First-principles data

Crystal, Case, Functional, Remark, "avg. W Born effective charge (BEC, aa component) [e]", bb component of the Born effective charge tensor averaged over W sites [e], Average Born effective charge of W along the c axis [e], "avg. O Born effective charge (BEC, aa component) [e]", bb component of the Born effective charge tensor averaged over O sites [e], Average Born effective charge of O along the c axis [e]
anatase TiO2 with 2 In for Ti and 1 W for Ti in 16 formula units, "lowest arrangement found, stress-free, space group C2, the ideal anatase cell's axes a ≤ b", PBEsol on r2SCAN+rVV10 geometries, not checked against measurements, 6.32, 6.32, 7.31, -3.03, -3.03, -2.65